Calculated properties

* CH₃CH(CH₂)CH₃ transfer from Al(CH₃CH(CH₂)CH₃)3Cl* to RuCl(CO)₃* forming Al(CH₃CH(CH₂)CH₃)2Cl* and Ru(CH₃CH(CH₂)CH₃)Cl(CO)₃* on Al/Ru-terminated RuAl(110): harmonic transition-state theory on rev-vdW-DF2 (remark: this method missed its lab check on barriers; a ligand is bound by another atom than usual; a much lower path may exist) log10 of the reverse reaction rate per site in s⁻¹ at unit coverages and 300 °C -12.5
* surface reaction N₂O_ads → N₂_ads + O_ads on Ir(111) with 2.9 × 10¹⁴ cm⁻² of preadsorbed CH₂CHCH₂, 1.03 nm² cell: harmonic transition-state theory on RPBE//rev-vdW-DF2 log10 of the reverse reaction rate per site in s⁻¹ at unit coverages and 300 °C -4.5, decadic logarithm of the reactive sticking coefficient at 300 °C in the absence of blocking by the layer -6.3
* surface reaction CH₃OH_ads → CH₃O_ads + H_ads on Mo(321) with 2.7 × 10¹⁴ cm⁻² of preadsorbed CH₂CHCH₂, 1.11 nm² cell: harmonic transition-state theory on rev-vdW-DF2 (remark: this method missed its lab check on clean surfaces' barriers; the layer rearranges into a higher form than its reference, and a lower one may exist) log10 of the reverse reaction rate per site in s⁻¹ at unit coverages and 300 °C -3.5
* the reaction CH3CH2I* → CH2CH2I* + H* on Ru(0001) precovered with 1.9 (MeCp) per nm², 1.59 nm² cell: harmonic transition-state theory on optB88-vdW//rev-vdW-DF2 (remark: the same calculation in rev-vdW-DF2 missed its lab check on clean surfaces' barriers; an adsorbed state may be short-lived; the saddle is mainly another motion than the bond's breaking; further bonds break past the saddle) log10 of the reverse reaction rate per site in s⁻¹ at unit coverages and 300 °C 13.1